Calculated properties

Task: estimate the r2SCAN on HSE06 geometries result for the Zr-Zn pair (Zr(Al)–Zn(Al)) in corundum (Al2O3) (charge -1, spin 1/2, about C1 symmetry, nucleus: Al with 6 O at 1.81 to 2.00 Å, 3.29 Å from the atom with the most spin) (remark: the isotropic part lacks core polarization).
Answer: isotropic ²⁷Al HFCC 15.8 MHz and ²⁷Al anisotropic hyperfine constant b (A∥ = a + 2b) 0.79 MHz

Q: What does r2SCAN on HSE06 geometries give for the vacancy-Hf pair (V(Al)–Hf(Al)) in AlN (charge +1, spin 3/2, about Cs symmetry, nucleus: Al with 4 N at 1.87 to 1.89 Å, 1.89 Å from the atom with the most spin, mean of 2 alike) (remark: the ground state is unsure; the isotropic part lacks core polarization)?
A: The isotropic ²⁷Al HFCC is -8.80 MHz and the ²⁷Al anisotropic hyperfine constant b (A∥ = a + 2b) is 0.40 MHz.

Q: What does PBEsol on HSE06 geometries give for the N-Al pair (N(O)–Al(Hf)) in ordered Hf0.5Zr0.5O2 (Pc) (polar orthorhombic phase, Hf and Zr in alternate (001) planes, charge +1, spin 1/2, on the O site with 2 Hf and 1 Zr at a mean 2.11 Å, about C1 symmetry, nucleus: Al with 4 O at 1.81 to 2.00 Å and 1 N at 1.93 Å, part of the defect, 1.93 Å from the atom with the most spin) (remark: the isotropic part lacks core polarization)?
A: The isotropic ²⁷Al HFCC is -31.0 MHz and the ²⁷Al anisotropic hyperfine constant b (A∥ = a + 2b) is 0.73 MHz.